An O atom (bonded to 3 Si at 1.78 to 1.90 Å; 2.3 Å from the defect's centre; 1.8 Å into the amorphous SiO2 from the Si0.75Ge0.25/SiO2 interface at the channel's upper face) at a Si dangling bond (backed by one Ge, one O and one Si) with added O (charge +1; 0.2 Å into the Si0.75Ge0.25 from the Si0.75Ge0.25/SiO2 interface at the channel's upper face) in a stack of HfO2/SiO2/strained-Si0.75Ge0.25(001) stack (Si in-plane lattice parameter) was studied in HSE06 hybrid DFT (remark: one small model of the interface; the alloy is an ordered stand-in; the defect has rebonded away from its first site), where its O IAO charge (ground state) equals -0.83 e.
Within HSE06 hybrid DFT, an O atom (bonded to 1 C at 1.45 Å and 1 Al at 1.76 Å with an angle of 138°; 2.4 Å from the defect's centre; 0.6 Å into the amorphous Al2O3 from the interface at the C face (000-1) of 4H-SiC) at an O vacancy (charge 0; 1.8 Å into the amorphous Al2O3 from the interface at the C face (000-1) of 4H-SiC) in a stack of Al2O3-covered 4H-SiC(0001) (remark: one small model of the interface) is found to have an O IAO charge (ground state) of -0.65 e.
Within HSE06 hybrid DFT, an O atom (bonded to 2 Si at 1.61 to 1.62 Å with an angle of 157°; 3.3 Å from the defect's centre; 2.2 Å into the amorphous SiO2 from the interface at the C face (000-1) of 4H-SiC) at a C dangling bond (backed by three Si) with added Cl (charge 0; 0.1 Å into the 4H-SiC from the interface at the C face (000-1) of 4H-SiC) in a stack of 4H-SiC with SiO2 films on its polar faces (remark: one small model of the interface) is found to have an O IAO charge (ground state) of -0.91 e.
Within HSE06 hybrid DFT, an O atom (bonded to 2 Al at 1.76 Å and 1 In at 2.15 Å; 4.3 Å from the defect's centre; 1.3 Å into the amorphous Al2O3 from the interface) at an In dangling bond (backed by two P and one O) (charge 0; spin moment 1 μB; 0.4 Å into the InP from the interface) in a stack of Al2O3 on indium-terminated (001) InP (remark: one small model of the interface) is found to have an O IAO charge (ground state) of -0.89 e.